Au(100) contact to KAuO2(010); r2SCAN+rVV10 with HSE06 band edges (remark: this method failed a lab check: a barrier's change between two metals on one substrate); electron barrier: 1.96 eV; hole barrier: 0.941 eV
bilayer with PtTeS on top of MoTe2; r2SCAN+rVV10 (remark: unreliable, as it has next to no gap); binding energy: 17.3 meV/Å²; spacing: 3.47 Å; interface dipole: 0.490 eV